Calculated properties

amorphous InGaZnO4 of low density (4.75 g/cm³), H atom (neighbours In at 1.91 Å (which has 5 O), In at 2.04 Å (5 O); nearest O at 2.49 and 2.52 Å) at an O vacancy holding two H (charge 0; as two H on metals; the missing O was bonded to 2 In and 1 Ga; nearest metals Ga at 1.7 Å, In at 2.0 Å, In at 2.4 Å, Ga at 3.3 Å and Zn at 3.8 Å) by HSE06 on r2SCAN geometries (remark: such values missed their lab check, which had only other elements; a learned potential made the glass; the sign means little, as η is near 1) → quadrupole coupling C_Q of ²H 0.032 MHz, field-gradient asymmetry η 0.97